DFT results

| compound | space group | system | theory | remark | result |
|---|---|---|---|---|---|
| amorphous oxide with a metal composition of In:Ga:Zn = 1:3:2 | - | O atom (bonded to 1 Ga and 2 Zn; 1.85 Å from the defect) at interstitial H (charge +1; as a hydroxyl; nearest metals Zn at 2.2 Å, Zn at 2.4 Å, In at 2.6 Å, Zn at 2.6 Å and Ga at 2.9 Å) | HSE06 on r2SCAN geometries | such values missed their lab check; a learned potential made the glass | ¹⁷O NMR quadrupolar coupling parameter C_Q 5.90 MHz |
| Si(110), with one H on each top Si atom | - | etch step (*Si)(*SiH)2SiH + NF2(g) → (*Si)(*SiH)2Si• + NHF2(g) (NF2• taking H), 1.25 nm² cell | HSE06-D3(BJ)//r2SCAN+rVV10 | this method missed its lab check on barriers; semilocal DFT tends to lower or remove radicals' barriers | activation energy from the adsorbed state 0.49 eV; barrier height relative to the separated reactants 0.40 eV; transition-state energy relative to the adsorbed products 0.49 eV; overall energy barrier (largest increase from any state to a subsequent one, including desorption) 0.49 eV |
| splitting of adsorbed dimethyl(cyclopentadienyl)aluminium into methyl(cyclopentadienyl)aluminium and CH₃, all adsorbed, on the mixed Al/Ru termination of RuAl(110) | - | - | rev-vdW-DF2 | this method missed its lab check; no saddle was found on the path | apparent barrier along the proposed path, referenced to the gas-phase reactant -3.03 eV |
| ordered Hf₀.₅Zr₀.₅O₂ | Pc, #7 | W–Si defect pair (W_Hf–Si_Hf), polar orthorhombic phase, Hf and Zr in alternate (001) planes, charge 0, spin 1, about C1 symmetry, nucleus: Zr with 7 O at 2.11 to 2.30 Å, 3.36 Å from the atom with the most spin | r2SCAN on HSE06 geometries | - | Voronoi spin population of the atom 0.013 electrons |
| ligand swap between (COD)PtH(CH₃) and AlH₃ in the gas phase, forming (COD)PtH₂ + AlH₂(CH₃) | - | cod: 1,5-cyclooctadiene | ωB97M-V//ωB97X-D3(BJ) | - | ratio of the Eckart tunneling-corrected to the uncorrected rate constant for the highest TS at 100 °C 1; ratio of the Eckart tunneling-corrected to the uncorrected rate constant for the highest TS at 200 °C 1; ratio of the Eckart tunneling-corrected to the uncorrected rate constant for the highest TS at 300 °C 1; ratio of the Eckart tunneling-corrected to the uncorrected rate constant for the highest TS at 400 °C 1 |
| OH-terminated α-cristobalite SiO₂(101) bearing 4.9 single Si–OH groups per square nanometer | - | Cl atom (bonded to Ga; one of 5 alike) of intact adsorbed Ga2Cl6, surface concentration Γ = 0.61 nm⁻² | HSE06 ΔSCF on r2SCAN+rVV10 geometries | its lab check passed, but had no case like this; partly dissociated, with a bond stretched by over 18% | binding energy Eb of the chlorine 2p3/2 level with respect to the vacuum level of the surface without adsorbates (calibrated to one measured line) 205.30 eV |
| surface reaction HCOOH* → HCO* + OH* on the (111) facet of Ir precovered with 3.1 acac nm⁻² | - | 1.61 nm² cell, acac: acetylacetonate | harmonic transition-state theory on optB88-vdW//rev-vdW-DF2 | the same calculation in rev-vdW-DF2 missed its lab check on clean surfaces' barriers; the layer rearranges into a lower form than its reference; the layer has a lower arrangement that the search missed; counts from the reactant's rearranged layer; the top may be too high, as its layer is in a higher form than the reactant's; the search may have missed a lower arrangement of the layer | base-10 logarithm of the forward reaction rate constant in s⁻¹ at 200 °C 0.5; base-10 logarithm of the forward reaction rate constant in s⁻¹ at 300 °C 2.3; base-10 logarithm of the forward reaction rate constant in s⁻¹ at 400 °C 3.5 |
| Ni(111) with 4.8 Cl/nm² on the terrace | - | etch step *NiCl + *Cl → NiCl2(g) (the Ni is an adatom, and takes Cl from the terrace), 0.83 nm² supercell | r2SCAN+rVV10 | the saddle may be that of another motion | Bader charge of the reacting Cl atom in the activated complex -0.52 e |
| bare C54-TiSi2(001) | - | surface Ti atom (bonded to 8 Si, and to Cl and W of the adsorbate; level with the adsorbate-free surface's top heavy atom; one of 2 alike) beside reacted WCl6 (split into Cl3W (on Si and Ti) and 3 × Cl (on Ti)), coverage 0.64 per nm² | RPBE ΔSCF on r2SCAN+rVV10 geometries | its lab check passed, but had no case like this; the thin slab distorts; the surface is metastable, as it has a lower form; other products may be lower | EB(Ti 2p3/2) − EB(substrate Ti 2p3/2) 0.58 eV |
| breaking of the boron–oxygen bond of BF₂–OSi(OH)₃, a molecular model of borosilicate glass, by H₃PO₄ together with the H₃O⁺ ion in water | - | with 3 extra water molecules treated explicitly, 1 mol L⁻¹ preassembled etchant, via an associative pathway | r2SCAN-D4/SMD//B3LYP-D4 | this method missed its lab check | relative Gibbs energy of the pre-reactive complex (25 °C, separated reactants as zero) 14.2 kJ mol⁻¹; Gibbs free energy of the first transition state (B-O bond formation and H transfer) relative to the separated reactants at 25 °C 23.7 kJ mol⁻¹; free-energy difference at 25 °C (first intermediate, an adduct, minus separated reactants) -18.8 kJ mol⁻¹; Gibbs free energy change from the isolated reactants to the second transition state (hydrogen transfer) at 25 °C -0.5 kJ mol⁻¹; free energy of intermediate 2 (an adduct) with respect to the isolated reactants at 25 °C -5.4 kJ mol⁻¹; ΔG‡ for B-O bond cleavage via TS3 measured from the separated reactants at 25 °C 32.4 kJ mol⁻¹ |
| the gas-phase protolysis Ta((CH3)3CN)(N(CH3)2)3 + H2O2 → Ta((CH3)3CN)(N(CH3)2)2(OOH) + HN(CH3)2 | - | - | ωB97X-D3(BJ) | - | bond length r(Ta–N) (reactant 1, reacting bond) 2.00 Å; first-reactant Mayer bond order for the Ta–N bond that undergoes reaction 1.06; first reactant's Hirshfeld charge on tantalum 0.67 e; d(H–O) of the reacting bond in the second reactant 0.97 Å; Mayer bond order of the reacting H-O bond in the second reactant 0.98 |
| C-type (bixbyite) In₂O₃(111) without adsorbates | - | C atom (bonded to 3 H and C; C-C 1.51 Å) of intact adsorbed iPrOH, surface concentration Γ = 0.56 nm⁻² | HSE06 ΔSCF on r2SCAN+rVV10 geometries | not checked against measurements | core-level C 1s binding-energy shift (relative to C bonded to 3 H and C in gaseous iPrOH) -0.11 eV |